Calculated properties

r2SCAN meta-GGA run on tetragonal B2 Ru5 Ti1 V2 (P4/mbm, #127) finished: dNN(Ru–B) = 2.14 angstrom, dNN(Ti–Ru) = 2.54 angstrom, dNN(V–B) = 2.57 angstrom
r2SCAN+rVV10 run on rhombohedral Au1 Bi1 S1 Se1 (R3m, #160) finished: volumetric mass density = 7.21 g/cm3